orthorhombic Bi2MoO6, temperature: 300 by r²SCAN+U => lattice thermal conductivity along the c axis at 300 K (BTE, r2SCAN+U) 1.97 W/m-K